According to ωB97X-D3(BJ), the ReF₆ + Al(CH₃)₂Cl → ReClF₅ + Al(CH₃)₂F ligand-exchange transition state in the gas phase (doublet path, step 2 of 2) has an imaginary frequency magnitude of 107 cm⁻¹, a Hirshfeld group charge Q of the atoms originating from the first reactant of -0.12 e and a spin density summed over the first reactant's atoms of 0.96. At the RPBE on rescaled r2SCAN geometries level, mode I cleavage on (10-11) in hafnium metal (space group No. 194) (cut between atomic planes 2.02 Å apart) (remark: not checked against measurements; may be of another magnetic state) shows a Griffith work of fracture after relaxation in a 1×1 in-plane cell (both fracture surfaces together) of 3.34 J/m^2, a rigid decohesion energy (sum over both surfaces, no relaxation) of 3.46 J/m^2 and a critical stress σc for rigid cleavage, estimated at the r²SCAN peak-stress opening of 15.5 GPa. At the optB88-vdW//rev-vdW-DF2 level, the reaction Ni(CH3N(CH3)CH2CHN(CH3)CH3)Cl2* → NiCl2* + CH3N(CH3)CH2CHN(CH3)CH3* on Ni/Si-terminated NiSi(010) (axes b < a < c) (remark: the same calculation in rev-vdW-DF2 missed its lab check; further bonds break past the saddle) shows an activation energy from the adsorbed reactant of 0.14 eV. At the r2SCAN+rVV10 level, the reaction Si-O + H2 → Si-H + H-O of one molecule with one Si-O bond in amorphous Si4O5N2 (at one 1.65 Å bond picked as typical, with the attacked Si bonded to 2 O and 2 N, and the leaving O to 2 Si at an angle of 139° to the bond) (remark: a learned potential made the glass) shows a ΔZPE of the pre-reaction complex (vs. free molecule + bare glass) of 0.12 eV and a ΔE_ZPE for the reaction (starting from the free gas and the empty glass) of 0.29 eV. According to r2SCAN+SOC + Boltzmann transport, CaNiIn₄ (space group No. 63) (remark: the same calculation in r2SCAN missed its lab check) has an a-axis phonon-limited resistivity at 373 K of 12.6 μΩ cm, an electrical resistivity due to phonon scattering at 373 K, current along b of 27.9 μΩ cm, a ρph along the c axis at 373 K of 20.5 μΩ cm and a directionally averaged electron-phonon resistivity at 373 K of 18.3 μΩ cm. At the RPBE ΔSCF on r2SCAN+rVV10 geometries level, an O atom (in C12H10Co2O6; bonded to C; one of 4 alike) of reacted dicobalt hexacarbonyl tert-butylacetylene (rearranged) on bare Al(111) (coverage 0.91 per nm²) (remark: not checked against measurements; other products may be lower) shows a ΔEB(O 1s) + Φ(adsorbate-free surface), relative to gaseous Co2(CO)6(HC≡CtBu), O bonded to C of -2.51 eV. At the RPBE//rev-vdW-DF2 level, the reaction BOC(CF3)(CHC(CF3)(O))* → hfac* + B* on Ir(100) (hfac: hexafluoroacetylacetonate) (remark: not checked against measurements) shows a reaction energy with each species adsorbed separately of -0.06 eV. According to r²SCAN, mode I cleavage on (101) in tantalum trialuminide (space group No. 139) (D022 structure, cut between atomic planes 0.87 Å apart, with Al outermost on both sides) (remark: r2SCAN probably overstates the clean faces' magnetism) has an unrelaxed E_sep (opening δ = 1.05 Å) of 2.385 J/m^2, an unrelaxed E_sep (opening δ = 1.4 Å) of 3.127 J/m^2, an unrelaxed E_sep (opening δ = 1.9 Å) of 3.816 J/m^2, an unrelaxed E_sep (opening δ = 2.6 Å) of 4.317 J/m^2, an unrelaxed E_sep (opening δ = 3.6 Å) of 4.570 J/m^2 and an unrelaxed cleavage energy at full separation of 4.685 J/m^2. According to r²SCAN, an unsupported (111) film with a thickness of 1.19 nm, made of metallic silver (space group No. 225) (5 atomic layers, with 6.9 N atoms/nm² adsorbed in an ordered layer on the top face, 300 K, current along [1-21]) (remark: not checked against measurements; magnetic here, unlike the bulk, perhaps spuriously; functionals differ widely on its moments; the adsorbed layer is unstable against desorbing as molecules) has a ballistic electrical conductance per unit width with a rigid -0.2 eV shift of the Fermi level of 8.86 G₀/nm, a ballistic electrical conductance per unit width with a rigid -0.1 eV shift of the Fermi level of 8.75 G₀/nm, a ballistic electrical conductance per unit width with a rigid +0.1 eV shift of the Fermi level of 9.75 G₀/nm and a ballistic electrical conductance per unit width with a rigid +0.2 eV shift of the Fermi level of 9.17 G₀/nm. At the r2SCAN ΔSCF on r2SCAN+rVV10 geometries level, a surface Hf atom (bonded to 6 O, and to F of the adsorbate; 1.1 Å below the adsorbate-free surface's top heavy atom) beside reacted hexafluorobutadiene (turned into C4HF6 (with H from the slab, on Hf and O)) on OH-terminated m-HfO₂(001) (7.6 bridging OH nm⁻²) (coverage 0.95 per nm²) (remark: its lab check passed, but had no case like this; its calibration, in a metal, may not carry over; other products may be lower; less sure for a transition metal in a compound) shows an EB(Hf 4f7/2) (adsorbate-free surface E_vac = 0, calibrated to one experimental line) of 21.20 eV. At the r2SCAN+rVV10 level, the reaction Sc (adatom) + Al (top layer) → Sc (top layer) + Al (adatom) (an adatom's exchange into the top layer) on clean (11-20) face of AlN (1.07 nm² cell) (remark: not checked against measurements) shows a reaction energy of -1.24 eV. According to ωB97X-D3(BJ), the protolysis of Ta(C5H5)(CO)4 with HCl in the gas phase, yielding TaCl(CO)₄ + CpH has a molar activation entropy from infinitely separated reactants along the singlet reaction path at 1 bar and 298 K of -148.8 J/(mol K) and a ZPVE term in the enthalpy barrier for the singlet channel with respect to infinitely separated reactants of 2.0 kJ/mol. According to LAK on r2SCAN geometries, an O atom (bonded to 1 In and 3 Ga; 3.67 Å from the defect) at an O vacancy (charge +2; the missing O was bonded to 2 In, 1 Ga and 1 Zn; nearest metals In at 2.1 Å, Ga at 2.2 Å, In at 2.3 Å, Zn at 2.6 Å and In at 3.2 Å) in amorphous In-Ga-Zn-O (In:Ga:Zn = 2:3:1) (remark: such values missed their lab check; a learned potential made the glass) has a ¹⁷O QCC (C_Q) of 1.84 MHz. At the LAK with a full core hole on r2SCAN geometries level, an O atom (neighbours Zn at 1.97 Å (which has 4 O), Zn at 2.02 Å (4 O), Zn at 2.12 Å (5 O), In at 2.44 Å (6 O)) in amorphous In-Zn oxide (In:Zn = 1:2) (defect-free, quenched sample 3, 1 eV broadening, energy scale calibrated to ZnO's measured peak) (remark: not checked against measurements; a learned potential made the glass) shows a peak absorption cross section at the oxygen K edge (1st peak out of 3) of 1.03 Mb, a σ_abs at O K-edge peak 2 of 3 of 0.64 Mb and an O K-edge XAS peak height (absolute cross section, 3rd of 3 peaks) of 0.50 Mb. At the r²SCAN level, Inᵢ diffusion in columbium carbide (space group No. 225) shows a Bader atomic charge of indium in the transition-state configuration of 0.83 e, a magnetic moment of In at the transition state of 0 Bohr magnetons, a relaxation volume ΔV_rel at the transition state of 29.7 Å3, a minimum In-C distance at the transition state of 1.98 Å and a minimum In-Nb distance at the transition state of 2.36 Å. At the r2SCAN ΔSCF on HSE06 geometries level, a Si atom (bonded to 1 F at 1.58 Å and 3 O at 1.60 to 1.61 Å; bonded to the added F; 5.9 Å into the amorphous SiO2 from the interface) at an O dangling bond (backed by one Si) with F in place of the O (charge 0; 5.8 Å into the amorphous SiO2 from the interface) in a stack of SiO₂ on strained Si₀.₇₅Ge₀.₂₅(110) lattice-matched in plane to Si (remark: atoms' shifts narrowly missed their lab check; one small model of the interface; the frozen core made Si's shifts 12% too large in test molecules; includes this model's interface dipole) shows a ΔEB(Si 2p) with respect to the mean EB inside the Si₀.₇₅Ge₀.₂₅ without the defect of 4.35 eV. At the rev-vdW-DF2 + harmonic transition-state theory level, F diffusion toward the bulk at the Si/Ti-terminated (131) face of TiSi₂ in the C54 phase (axes a < b < c, the most weakly bound atom of an adsorbed layer of 9.5 F atoms/nm² (7 per cell), with the others left on the surface, from its most stable site on the surface to that up to 2.15 Å deep) (remark: not checked against measurements; metastable, as a structure with a displaced host atom lies lower; rough, as the saddle is mainly a motion of other atoms; the saddle leads to a state with another adatom moved) shows a log₁₀[k(200 °C)/s⁻¹] of -21.0, a log₁₀[k(300 °C)/s⁻¹] of -15.2 and a log₁₀[k(400 °C)/s⁻¹] of -11.1. At the RPBE on r2SCAN geometries level, Be interstitial in a-Ru₇₀Ta₃₀ (relaxed from the largest voids, mean over sites) (remark: not checked against measurements; a learned potential made the glass; some hops end in hardly any well) shows an E_sol at the saddle point of the easiest hop, referenced to bulk Be of 0.65 eV. According to optB86b-vdW on r2SCAN geometries, vacancy-mediated migration of Hf in ruthenium monoaluminide (space group No. 221) (starting from Hf on Ru's site and a vacancy of Ru, whose lowest pair has Hf moved to Al's site) (remark: the same calculation in r2SCAN missed its lab check; an upper bound) has an activation energy for diffusion with a frozen-in vacancy concentration of 2.11 eV. At the ωB97M-V//r2SCAN+rVV10 level, the reaction O-H* + InMe3 → O-InMe2* + CH4 (first ligand exchange) on hexagonal La₂O₃(0001) hydroxylated to 10.0 OH/nm² (1.20 nm² cell) (remark: not checked against measurements; other bonds change too) shows a reaction energy from separated reactants to separated products of -1.87 eV, an E(adsorbed products) − E(separated reactants), before desorption of -2.09 eV and a ΔE_des of the gaseous product of 0.23 eV. At the RPBE on r2SCAN geometries level, vacancy-mediated migration of Y in iridium monosilicide (space group No. 62) (on Ir's site, paired with a vacancy of Ir, axes b < a < c) (remark: the same calculation in r2SCAN missed its lab check; the whole cell distorts, so it may depend on the cell's size; an upper bound) shows an activation energy for diffusion with a frozen-in vacancy concentration of 1.56 eV. At the r2SCAN on r2SCAN+rVV10 geometries level, an In atom (in CH3In; bonded to C, and to 2 Ge of the surface) of the adsorbed product of the step InMe2* → InMe* + Me* (earlier: InMe3 dissociates at its bond to Me) on clean Ge(100)-p(2×2) with buckled dimers (coverage 0.78 per nm²) (remark: the product may have lower forms) shows a Bader charge on In in the ground state of 0.71 e, a Q_Bader of In (final state, incl. core-hole charge) of 0.79 e and a screening electrons gained by the adsorbate with the core hole (Bader count, which overstates charge transfer) of 0.74. According to PBEsol, Ta self-diffusion along the Σ3 (112)[1-10] symmetric tilt grain boundary in bcc Ta (remark: the same calculation in r2SCAN missed its lab check) has an Ea along [1-10], with any defect formation energy included of 3.48 eV, an Ea along [11-1], with any defect formation energy included of 3.15 eV and an activation energy in the easiest direction minus the bulk value of -0.69 eV. At the r2SCAN+rVV10//rev-vdW-DF2 level, the C₂H₂* → 2 CH* step on the Al/Co-terminated CoAl(110) surface at a precoverage of 4.4 CO per nm² (0.91 nm² cell) (remark: the same calculation in rev-vdW-DF2 missed its lab check on clean surfaces' barriers; the energy of spin polarization is rev-vdW-DF2's; the slab's lower magnetic state isn't used) shows an activation energy from the adsorbed reactant of 1.84 eV.